* yttrium arsenide Y₆As₅ (space group C2/m): DFT (PBEsol) net moment 0.00 μB per atom
* Cs₂Pd₃Bi₂ intermetallic (space group C2/m): r²SCAN+rVV10 net moment 0.00 μB per atom
* HgZn3Te4 (space group Pmn21): DFT (r2SCAN) net moment 0.00 μB per atom
* Fe₃Sn₇ intermetallic (space group Im3̄m): DFT (r2SCAN) net moment 0.00 μB per atom
* HfAsSe (space group Immm): hybrid DFT (HSE06) net moment 0.00 μB per atom
* MgHg₂Se₂S (space group Cmc2₁): r²SCAN+rVV10 net moment 0.00 μB per atom
* lithium magnesium silicide Li₂Mg₃Si₂ (space group R3m): hybrid DFT (HSE06) net moment 0.00 μB per atom
* strontium neodymium indium oxide SrNdInO₄ (space group I4mm): DFT (r2SCAN) (remark: 4f moments left out) net moment 0.00 μB per atom
* BiSeCl (space group Pnma): r²SCAN+rVV10 net moment 0.00 μB per atom
* magnesium cadmium sulfide Mg₃CdS₄ (space group P4̄3m): hybrid DFT (HSE06) net moment 0.00 μB per atom
* platinum indium germanide PtInGe (space group P4/nmm): DFT (r2SCAN) net moment 0.00 μB per atom
* titanium vanadium tin carbide TiVSnC (space group P3̄m1): DFT (r2SCAN) net moment 0.00 μB per atom
* SrBiSe₂F (space group P4/nmm): r²SCAN+rVV10 net moment 0.00 μB per atom
* lanthanum nickel zirconium oxide La₂NiZrO₆ (space group P2₁/c): r²SCAN+U net moment 0.00 μB per atom
* magnesium manganese selenide MgMnSe₂ (space group P4̄m2): DFT (r2SCAN) net moment 0.00 μB per atom
* KPO₂F₂ (space group Pnma): DFT (r2SCAN) net moment 0.00 μB per atom
* BaZnIn intermetallic (space group Pnma): DFT (r2SCAN) net moment 0.00 μB per atom
* Cs6MgS4 (space group P63mc): r²SCAN+rVV10 net moment 0.00 μB per atom
* RbCd4Bi3 (space group P4/mmm): DFT (r2SCAN) net moment 0.00 μB per atom
* potassium cadmium bromide KCd₂Br₅ (space group P2₁/m): r²SCAN+rVV10 net moment 0.00 μB per atom
* calcium molybdenum oxide Ca₃MoO₆ (space group Cmc2₁): DFT (r2SCAN) net moment 0.00 μB per atom
* BaLu2O4 (space group Pnma): PBE0 net moment 0.00 μB per atom
* rock-salt ScSe (space group Fm3̄m): DFT (r2SCAN) net moment 0.00 μB per atom
* Au₄SiO₄ (space group P4₂/n): DFT (r2SCAN) net moment 0.00 μB per atom